Relaxed structures from a DFT study of Al(CH3)2 adsorbed on Al/Ir-terminated IrAl(110) precovered with 7.8 Cl per nm²

They can include metastable forms and reference structures, such as a clean host or a free molecule. Learned potentials proposed many of the starting structures, and made any amorphous part.

A slab (Al33C2Cl8H6Ir32), relaxed in rev-vdW-DF2 with the first 32 atoms held:
81
Lattice="10.4141 0 0 -3.4714 9.8185 0 0 0 25" pbc="T T F"
Ir 0.868 1.227 6
Al 3.471 1.227 6
Ir 6.075 1.227 6
Al 8.678 1.227 6
Al 0 3.682 6
Ir 2.603 3.682 6
Al 5.207 3.682 6
Ir 7.81 3.682 6
Ir -0.868 6.136 6
Al 1.736 6.136 6
Ir 4.339 6.136 6
Al 6.943 6.136 6
Al -1.736 8.591 6
Ir 0.868 8.591 6
Al 3.471 8.591 6
Ir 6.075 8.591 6
Al 0 0 8.126
Ir 2.603 0 8.126
Al 5.207 0 8.126
Ir 7.81 0 8.126
Ir -0.868 2.455 8.126
Al 1.736 2.455 8.126
Ir 4.339 2.455 8.126
Al 6.943 2.455 8.126
Al -1.736 4.909 8.126
Ir 0.868 4.909 8.126
Al 3.471 4.909 8.126
Ir 6.075 4.909 8.126
Ir -2.603 7.364 8.126
Al 0 7.364 8.126
Ir 2.603 7.364 8.126
Al 5.207 7.364 8.126
Ir 0.869 1.233 10.209
Al 3.475 1.227 10.234
Ir 6.072 1.232 10.217
Ir 2.574 3.705 10.248
Al 5.207 3.682 10.225
Ir 7.84 3.659 10.248
Ir -0.869 6.13 10.209
Ir 4.343 6.132 10.216
Al 6.939 6.137 10.234
Al -1.736 8.591 10.236
Ir 0.874 8.588 10.226
Al 3.471 8.591 10.241
Ir 6.069 8.595 10.226
Al 8.683 1.226 10.261
Al 0 3.682 10.281
Al 1.731 6.138 10.261
Ir 2.502 0.074 12.233
Ir 4.446 2.379 12.207
Ir 5.968 4.984 12.207
Ir -2.502 7.29 12.233
Ir 2.517 7.449 12.244
Ir 4.426 9.733 12.244
Ir -0.856 2.434 12.337
Ir 0.856 4.93 12.337
Al 6.953 2.431 12.526
Al 1.759 2.486 12.491
Al 3.461 4.933 12.526
Al 8.655 4.878 12.491
Al 0.004 7.417 12.524
Al 6.939 9.766 12.524
Al 5.214 0.018 12.723
Al 5.2 7.346 12.724
Cl 3.365 3.136 14.341
Cl 7.05 4.228 14.341
Cl 6.964 8.059 14.43
Cl -0.021 9.122 14.43
Cl 6.817 0.496 14.458
Cl 3.597 6.869 14.458
Cl -0.654 2.072 14.828
Cl 0.655 5.291 14.829
Al -0.001 3.682 16.356
H 2.055 2.136 16.724
H 8.363 5.237 16.724
C 1.543 2.926 17.291
C -1.547 4.439 17.288
H 2.288 3.701 17.531
H 8.115 3.666 17.516
H 1.21 2.488 18.246
H -1.219 4.867 18.249

A slab (Al33C2Cl8H6Ir32), relaxed in rev-vdW-DF2 with the first 32 atoms held:
81
Lattice="10.4141 0 0 -3.4714 9.8185 0 0 0 25" pbc="T T F"
Ir 0.868 1.227 6
Al 3.471 1.227 6
Ir 6.075 1.227 6
Al 8.678 1.227 6
Al 0 3.682 6
Ir 2.603 3.682 6
Al 5.207 3.682 6
Ir 7.81 3.682 6
Ir -0.868 6.136 6
Al 1.736 6.136 6
Ir 4.339 6.136 6
Al 6.943 6.136 6
Al -1.736 8.591 6
Ir 0.868 8.591 6
Al 3.471 8.591 6
Ir 6.075 8.591 6
Al 0 0 8.126
Ir 2.603 0 8.126
Al 5.207 0 8.126
Ir 7.81 0 8.126
Ir -0.868 2.455 8.126
Al 1.736 2.455 8.126
Ir 4.339 2.455 8.126
Al 6.943 2.455 8.126
Al -1.736 4.909 8.126
Ir 0.868 4.909 8.126
Al 3.471 4.909 8.126
Ir 6.075 4.909 8.126
Ir -2.603 7.364 8.126
Al 0 7.364 8.126
Ir 2.603 7.364 8.126
Al 5.207 7.364 8.126
Ir 0.869 1.24 10.204
Al 3.488 1.213 10.246
Al 5.227 3.674 10.244
Ir 7.825 3.678 10.21
Ir -0.863 6.128 10.233
Ir 4.328 6.131 10.214
Al 6.931 6.134 10.225
Al -1.744 8.603 10.22
Ir 0.861 8.592 10.214
Al 3.483 8.585 10.242
Ir 6.077 8.593 10.186
Ir 6.093 1.224 10.259
Al 8.708 1.226 10.263
Ir 2.64 3.649 10.281
Al 0.006 3.681 10.273
Al 1.731 6.131 10.253
Ir 6.154 4.853 12.229
Ir 2.72 7.294 12.242
Ir 7.649 7.477 12.178
Ir -0.804 9.746 12.221
Ir 7.813 0.011 12.255
Ir 4.423 2.397 12.294
Ir 0.826 4.953 12.297
Ir -0.814 2.438 12.354
Al 1.688 2.41 12.445
Al 7.097 2.523 12.541
Al 3.479 4.925 12.478
Al 8.672 4.915 12.527
Al 1.731 9.687 12.544
Al -0.029 7.348 12.553
Al 5.204 7.359 12.717
Al 0.027 0.052 12.915
Cl 3.126 3.176 14.227
Cl 5.809 1.562 14.324
Cl -1.794 6.654 14.298
Cl 5.291 5.704 14.441
Cl 1.708 8.035 14.412
Cl 1.787 0.121 14.505
Cl 5.194 9.242 14.572
Cl 0.716 4.882 14.772
Al -0.685 2.95 14.947
H 7.261 4.087 15.163
C 8.044 3.623 15.773
H 7.601 2.763 16.304
C 0.276 2.037 16.418
H 1.372 2.055 16.364
H 8.354 4.356 16.537
H -0.045 0.997 16.578
H -0.025 2.613 17.311

A slab (Al33C2Cl8H6Ir32), relaxed in rev-vdW-DF2 with the first 32 atoms held:
81
Lattice="10.4141 0 0 -3.4714 9.8185 0 0 0 25" pbc="T T F"
Ir 0.868 1.227 6
Al 3.471 1.227 6
Ir 6.075 1.227 6
Al 8.678 1.227 6
Al 0 3.682 6
Ir 2.603 3.682 6
Al 5.207 3.682 6
Ir 7.81 3.682 6
Ir -0.868 6.136 6
Al 1.736 6.136 6
Ir 4.339 6.136 6
Al 6.943 6.136 6
Al -1.736 8.591 6
Ir 0.868 8.591 6
Al 3.471 8.591 6
Ir 6.075 8.591 6
Al 0 0 8.126
Ir 2.603 0 8.126
Al 5.207 0 8.126
Ir 7.81 0 8.126
Ir -0.868 2.455 8.126
Al 1.736 2.455 8.126
Ir 4.339 2.455 8.126
Al 6.943 2.455 8.126
Al -1.736 4.909 8.126
Ir 0.868 4.909 8.126
Al 3.471 4.909 8.126
Ir 6.075 4.909 8.126
Ir -2.603 7.364 8.126
Al 0 7.364 8.126
Ir 2.603 7.364 8.126
Al 5.207 7.364 8.126
Ir 0.884 1.216 10.227
Al 3.486 1.221 10.247
Ir 6.076 1.228 10.199
Al 8.684 1.21 10.236
Ir 2.598 3.692 10.239
Al 5.212 3.694 10.208
Ir 7.84 3.662 10.226
Ir -0.852 6.115 10.217
Ir 4.321 6.145 10.231
Al 6.957 6.147 10.234
Ir 0.875 8.579 10.204
Al 3.468 8.595 10.236
Ir 6.087 8.583 10.231
Al 0.016 3.679 10.266
Al 1.716 6.125 10.276
Al -1.71 8.576 10.271
Ir -0.747 2.324 12.234
Ir 4.499 2.424 12.213
Ir 6.093 4.931 12.168
Ir 2.529 7.412 12.236
Ir 4.441 9.714 12.23
Ir -2.443 7.264 12.278
Ir -0.706 9.75 12.258
Al 7.005 2.424 12.425
Ir 0.899 4.858 12.354
Al 1.801 2.397 12.477
Al -1.698 4.866 12.465
Al -3.404 9.742 12.544
Al 5.28 0.017 12.629
Al 3.514 4.914 12.565
Al 5.263 7.327 12.622
Al 0.052 7.346 12.878
Cl 8.401 3.159 14.275
Cl 1.929 1.008 14.387
Cl 4.172 3.546 14.402
Cl 3.675 6.825 14.389
Cl 6.942 8.055 14.415
Cl 6.728 0.307 14.455
Cl 0.977 4.521 14.822
Cl 0.135 7.799 15.218
H 7.977 5.602 15.932
Al 0.086 5.885 16.471
C -1.793 5.468 16.814
H 8.483 4.438 17.179
H 2.459 6.316 17.364
H 8.24 6.145 17.597
C 1.508 5.981 17.805
H 1.685 4.997 18.27
H 1.247 6.682 18.614

A slab (Al33C2Cl8H6Ir32), relaxed in rev-vdW-DF2 with the first 32 atoms held:
81
Lattice="10.4141 0 0 -3.4714 9.8185 0 0 0 25" pbc="T T F"
Ir 0.868 1.227 6
Al 3.471 1.227 6
Ir 6.075 1.227 6
Al 8.678 1.227 6
Al 0 3.682 6
Ir 2.603 3.682 6
Al 5.207 3.682 6
Ir 7.81 3.682 6
Ir -0.868 6.136 6
Al 1.736 6.136 6
Ir 4.339 6.136 6
Al 6.943 6.136 6
Al -1.736 8.591 6
Ir 0.868 8.591 6
Al 3.471 8.591 6
Ir 6.075 8.591 6
Al 0 0 8.126
Ir 2.603 0 8.126
Al 5.207 0 8.126
Ir 7.81 0 8.126
Ir -0.868 2.455 8.126
Al 1.736 2.455 8.126
Ir 4.339 2.455 8.126
Al 6.943 2.455 8.126
Al -1.736 4.909 8.126
Ir 0.868 4.909 8.126
Al 3.471 4.909 8.126
Ir 6.075 4.909 8.126
Ir -2.603 7.364 8.126
Al 0 7.364 8.126
Ir 2.603 7.364 8.126
Al 5.207 7.364 8.126
Al 3.473 1.24 10.224
Ir 6.088 1.222 10.224
Ir 0.841 1.252 10.232
Ir 2.596 3.684 10.194
Al 5.216 3.69 10.221
Ir 7.843 3.665 10.232
Ir -0.863 6.13 10.194
Al 6.954 6.142 10.224
Al -1.731 8.602 10.222
Ir 0.885 8.576 10.25
Ir 6.066 8.601 10.223
Al 8.675 1.222 10.279
Al -0.001 3.681 10.272
Al 1.726 6.122 10.272
Ir 4.319 6.148 10.25
Al 3.466 8.583 10.258
Ir 4.261 2.562 12.201
Ir 6.045 4.976 12.2
Ir -2.477 7.326 12.201
Ir -0.794 9.813 12.199
Ir -0.868 2.456 12.345
Ir 0.843 4.875 12.332
Ir 2.588 7.342 12.321
Ir 4.305 9.768 12.292
Al 10.39 0.007 12.483
Al 6.957 2.433 12.483
Al 5.214 0.081 12.557
Al 1.747 2.481 12.609
Al -1.714 4.929 12.609
Al 3.396 4.857 12.567
Al -0.025 7.276 12.567
Al 5.28 7.396 12.556
Cl 5.356 1.938 14.314
Cl 6.984 8.151 14.315
Cl 2.048 0.952 14.408
Cl 7.159 4.701 14.407
Cl 3.901 6.375 14.366
Cl 1.241 8.254 14.367
Cl 4.261 9.711 14.683
Cl -0.753 2.614 14.792
Al 0.626 4.567 14.923
H 3.047 3.504 15.434
H -1.185 6.491 15.431
C 2.203 3.963 15.969
C -0.473 5.85 15.969
H 2.591 4.834 16.523
H 0.216 6.507 16.526
H 1.851 3.228 16.713
H -1.051 5.273 16.711

A slab (Al33C2Cl8H6Ir32), relaxed in rev-vdW-DF2 with the first 32 atoms held:
81
Lattice="10.4141 0 0 -3.4714 9.8185 0 0 0 25" pbc="T T F"
Ir 0.868 1.227 6
Al 3.471 1.227 6
Ir 6.075 1.227 6
Al 8.678 1.227 6
Al 0 3.682 6
Ir 2.603 3.682 6
Al 5.207 3.682 6
Ir 7.81 3.682 6
Ir -0.868 6.136 6
Al 1.736 6.136 6
Ir 4.339 6.136 6
Al 6.943 6.136 6
Al -1.736 8.591 6
Ir 0.868 8.591 6
Al 3.471 8.591 6
Ir 6.075 8.591 6
Al 0 0 8.126
Ir 2.603 0 8.126
Al 5.207 0 8.126
Ir 7.81 0 8.126
Ir -0.868 2.455 8.126
Al 1.736 2.455 8.126
Ir 4.339 2.455 8.126
Al 6.943 2.455 8.126
Al -1.736 4.909 8.126
Ir 0.868 4.909 8.126
Al 3.471 4.909 8.126
Ir 6.075 4.909 8.126
Ir -2.603 7.364 8.126
Al 0 7.364 8.126
Ir 2.603 7.364 8.126
Al 5.207 7.364 8.126
Ir 0.869 1.23 10.224
Ir 6.1 1.21 10.214
Al -0.001 3.682 10.227
Ir 7.808 3.683 10.207
Ir -0.865 6.134 10.214
Al 1.735 6.137 10.227
Ir 4.337 6.135 10.224
Al 6.945 6.129 10.243
Al -1.728 8.591 10.243
Ir 0.866 8.593 10.207
Ir 6.072 8.594 10.222
Al 3.48 1.22 10.264
Al 8.691 1.216 10.268
Ir 2.642 3.654 10.259
Al 5.216 3.676 10.264
Al 3.487 8.583 10.268
Ir -0.733 2.402 12.238
Ir 0.769 4.979 12.189
Ir 2.698 7.255 12.238
Ir 7.742 7.412 12.231
Ir 4.436 2.386 12.319
Ir 6.22 4.843 12.256
Ir -0.757 9.703 12.256
Al 7.035 2.447 12.398
Al 1.774 9.734 12.397
Ir 4.393 9.78 12.351
Al 1.807 2.431 12.508
Al 3.517 4.85 12.508
Al 0.052 0.006 12.6
Al 5.219 7.312 12.599
Al -1.696 4.911 12.767
Al 0.012 7.326 12.767
Cl 1.909 4.173 14.307
Cl 1.553 0.434 14.441
Cl 5.314 5.755 14.441
Cl 8.91 3.254 14.456
Cl -1.756 6.763 14.485
Cl 1.638 7.695 14.456
Cl 4.589 2.278 14.823
Cl 7.608 0.142 14.858
Al 6.072 1.228 16.273
H 7.043 3.605 16.632
H 0.683 9.339 16.631
C 7.02 2.665 17.202
C 1.56 9.674 17.202
H 8.06 2.392 17.44
H 2.164 8.785 17.441
H 4.669 0.274 18.155
H 6.506 2.867 18.157

A slab (Al32Cl8Ir32), relaxed in rev-vdW-DF2 with the first 32 atoms held:
72
Lattice="10.4141 0 0 -3.4714 9.8185 0 0 0 25" pbc="T T F"
Ir 0.868 1.227 6
Al 3.471 1.227 6
Ir 6.075 1.227 6
Al 8.678 1.227 6
Al 0 3.682 6
Ir 2.603 3.682 6
Al 5.207 3.682 6
Ir 7.81 3.682 6
Ir -0.868 6.136 6
Al 1.736 6.136 6
Ir 4.339 6.136 6
Al 6.943 6.136 6
Al -1.736 8.591 6
Ir 0.868 8.591 6
Al 3.471 8.591 6
Ir 6.075 8.591 6
Al 0 0 8.126
Ir 2.603 0 8.126
Al 5.207 0 8.126
Ir 7.81 0 8.126
Ir -0.868 2.455 8.126
Al 1.736 2.455 8.126
Ir 4.339 2.455 8.126
Al 6.943 2.455 8.126
Al -1.736 4.909 8.126
Ir 0.868 4.909 8.126
Al 3.471 4.909 8.126
Ir 6.075 4.909 8.126
Ir -2.603 7.364 8.126
Al 0 7.364 8.126
Ir 2.603 7.364 8.126
Al 5.207 7.364 8.126
Ir 0.879 1.219 10.225
Al 3.472 1.228 10.237
Ir 6.063 1.235 10.226
Al 8.678 1.227 10.237
Al 0 3.682 10.237
Ir 2.592 3.69 10.226
Al 5.207 3.682 10.236
Ir 7.822 3.674 10.226
Ir -0.879 6.145 10.225
Al 1.736 6.137 10.237
Ir 4.351 6.129 10.226
Al 6.942 6.136 10.237
Al -1.736 8.591 10.236
Ir 0.879 8.583 10.225
Al 3.471 8.591 10.237
Ir 6.064 8.599 10.225
Ir 2.507 0.068 12.228
Ir 4.435 2.387 12.228
Ir 9.45 2.523 12.227
Ir 0.964 4.841 12.228
Ir 5.979 4.977 12.228
Ir -2.507 7.296 12.228
Ir 2.509 7.432 12.228
Ir 4.435 9.75 12.228
Al -0.001 0 12.63
Al 5.207 0 12.642
Al 1.737 2.455 12.645
Al 6.942 2.453 12.632
Al 3.472 4.911 12.632
Al 8.677 4.909 12.645
Al 0.001 7.364 12.63
Al 5.207 7.363 12.643
Cl 6.915 0.631 14.436
Cl 0.03 1.826 14.434
Cl 3.445 3.086 14.437
Cl 6.969 4.278 14.437
Cl -0.029 5.537 14.434
Cl 3.499 6.733 14.437
Cl 6.913 7.99 14.434
Cl 0.03 9.191 14.434
